Task: estimate the r2SCAN result for one additional N atom incorporated in an amorphous Ru80P20 matrix (single cell, lowest-energy site, Ru neighbors at 1.94, 1.97, 2.00 and 2.02 Å) (remark: a learned potential made the glass).
Answer: Bader charge on N -0.96 e, est. partial vol. of N 6.7 Å^3 and largest shift in a host atom's position (one ruthenium atom) 0.44 Å

Q: What does r2SCAN give for an N atom (bonded to 6 Ti at 2.06 to 2.13 Å; 3.5 Å from the defect's centre; 2.1 Å into the electrode from the electrode's outer plane) at interstitial H (3.2 Å into the electrode from the electrode's outer plane) in a stack of amorphous HfO2 between TiN(001) electrodes (remark: one small model of the interface; the stack has a lower, rebuilt form)?
A: The Bader atomic charge Q_B(N) in the electronic ground state is -1.84 e.

Task: estimate the r2SCAN on r2SCAN+rVV10 geometries result for an N atom (in H3N2; bonded to H and N, and to Ti of the surface) of the adsorbed product of the step N2H4 → NHNH2* + H* (N2H4 dissociates at a bond to H) on bare TiN(100) (coverage 0.86 per nm²) (remark: the program warned about the relaxation's electronic state; the product may have lower forms).
Answer: Bader effective charge of nitrogen in the ground state -0.85 e, Q_Bader of N (final state, incl. core-hole charge) -0.88 e and adsorbate's uptake of Bader electrons in response to core ionisation (overstates the charge transfer) 0.50

Q: What does r2SCAN on r2SCAN+rVV10 geometries give for an N atom (in C12H29N3Ta; bonded to 2 C and Ta) of the adsorbed product of the step O-H* + Ta(NtBu)(NEt2)3 → O-Ta(NtBu)(NEt2)2* + HNEt2 on hydroxylated monoclinic HfO2(001), with 7.6 bridging OH per nm² (coverage 0.95 per nm²) (remark: the product may have lower forms)?
A: The Bader effective charge of nitrogen in the ground state is -1.24 e, the Q_Bader of N (final state, incl. core-hole charge) is -1.17 e and the adsorbate's uptake of Bader electrons in response to core ionisation (overstates the charge transfer) is 0.18.

Q: What does r2SCAN give for one additional N atom incorporated in an amorphous Ta4N matrix (one cell, ground-state site, nearest neighbors Ta at 2.08, 2.10, 2.22, 2.31, 2.39 and 2.39 Å) (remark: a learned potential made the glass)?
A: The Bader charge on N is -1.74 e, the est. partial vol. of N is 3.8 Å^3 and the largest shift in a host atom's position (one tantalum atom) is 0.53 Å.

Q: What does r2SCAN give for the lithium–boron complex (Li(Al)–B(Al)) in AlN (aluminium nitride) (in the q = -2 charge state)?
A: The Bader charge on a single N atom at 3.4 Å from the defect centre is -2.35 e, the average net Bader charge of 2 aluminum atoms at a distance of 3.4 Å from the defect centre is 2.40 e, the average net Bader charge of 3 aluminum atoms at a distance of 4.0 Å from the defect centre is 2.39 e and the Bader charge on a single Al atom at 4.1 Å from the defect centre is 2.40 e.

Task: estimate the r2SCAN on r2SCAN+rVV10 geometries result for an N atom (in C6H18N3Ti; bonded to 2 C and Ti, and to Ti of the surface; one of 2 alike) of reacted TiCp(NMe2)3 (split into C6H18N3Ti (on Si and Ti) and C5H5 (on Ti)) on clean (001)-oriented C54 TiSi2 surface (surface coverage 0.64 nm⁻²) (remark: the thin slab distorts; the surface is metastable, as it has a lower form; other products may be lower).
Answer: Bader effective charge of nitrogen in the ground state -1.28 e, Q_Bader of N (final state, incl. core-hole charge) -1.21 e, adsorbate's uptake of Bader electrons in response to core ionisation (overstates the charge transfer) 0.63 and range of initial-state N 1s core-level shifts among like atoms (max − min) 0.18 eV

Task: estimate the r2SCAN on r2SCAN+rVV10 geometries result for an N atom (bonded to 3 C, and to Zn of the surface) of intact adsorbed (3-dimethylaminopropyl)dimethylindium on a-InGaZnO4 (6.9 OH/nm²) (surface coverage 0.86 nm⁻²) (remark: one small patch, and a learned potential made the glass; the surface is metastable, as it has a lower form; partly dissociated, with a bond stretched by over 18%; a bond of the surface opens).
Answer: Bader effective charge of nitrogen in the ground state -1.10 e, Q_Bader of N (final state, incl. core-hole charge) -1.13 e and adsorbate's uptake of Bader electrons in response to core ionisation (overstates the charge transfer) 0.17